First-principles data

Compound & Symmetry & System & Theory & Remark & max. power factor/τ (T = 300 K) [×10¹⁰ W/(m K² s)] & max. power factor/τ (T = 600 K) [×10¹⁰ W/(m K² s)] & max. power factor/τ (T = 900 K) [×10¹⁰ W/(m K² s)] \\
\hline
calcium nickel fluoride (CaNiF$_{6}$) & R$\bar{3}$ & free carriers (electrons) & HSE06 with spin–orbit coupling & The electrons are so heavy that they may hop rather than move in bands, which the calculation assumes & 16 & 13 & 9.9 \\
NbIrS4 & Pmn21 & holes & r2SCAN with spin–orbit coupling & The undoped crystal's own electrons and holes change the coefficient by 10 μV/K or more up to 10¹⁸ per cm³ at 300 K, up to 10²⁰ at 600 K and up to 10²⁰ at 900 K, and the second set's often at heavier doping and lower temperature too. Those values, of which some even have their sign reversed, hang on the gap, and on giving electrons and holes the same relaxation time. r2SCAN usually makes a gap too narrow. HSE06 gives these bands a gap of 0.85 eV & 7.5 & 9.9 & 13 \\
AgTaTeO$_{6}$ & P$\bar{3}$1c & free carriers (electrons) & HSE06 with spin–orbit coupling & - & 10 & 21 & 30 \\
LiAlGe & F-43m & electrons & r2SCAN with spin–orbit coupling & The undoped crystal's own electrons and holes change the coefficient by 10 μV/K or more up to 10¹⁸ per cm³ at 300 K, up to 10¹⁹ at 600 K and up to 10²⁰ at 900 K, and the second set's often at heavier doping and lower temperature too. Those values, of which some even have their sign reversed, hang on the gap, and on giving electrons and holes the same relaxation time. r2SCAN usually makes a gap too narrow. HSE06 gives these bands a gap of 0.35 eV & 7.7 & 21 & 37 \\
barium peroxide & Cmce & free carriers (electrons) & r2SCAN with spin–orbit coupling & - & 10 & 15 & 16 \\
strontium zirconium nitride (Sr$_{4}$ZrN$_{4}$) & P$\bar{1}$ & free carriers (electrons) & r2SCAN with spin–orbit coupling & - & 2.6 & 7.1 & 12 \\
calcium phosphide (CaP$_{7}$) & P2$_{1}$/c & holes & HSE06 with spin–orbit coupling & - & 9.0 & 19 & 25 \\
zinc palladium platinum oxide (ZnPdPt$_{2}$O$_{6}$) & Cmmm & free carriers (electrons) & r2SCAN with spin–orbit coupling & The undoped crystal's own electrons and holes change the coefficient by 10 μV/K or more up to 10¹⁹ per cm³ at 900 K, and the second set's often at heavier doping and lower temperature too. Those values, of which some even have their sign reversed, hang on the gap, and on giving electrons and holes the same relaxation time. r2SCAN usually makes a gap too narrow. HSE06 gives these bands a gap of 2.18 eV & 14 & 32 & 47 \\